DFT results

At the MACE-MPA-0 (machine-learned potential) level, FeCuPdNi [Pmm2] shows a compression modulus of 169 GPa.

At the DFT-r2SCAN level, Cr3Ge2 [P-6m2] shows a compression modulus of 192 GPa.

According to DFT-PBEsol, SnSTe [#216] (on the lattice of MoSTe) has a compression modulus of 107 GPa.

At the SevenNet-0 (machine-learned potential) level, CuZnO2 [P3m1] shows a compression modulus of 123 GPa.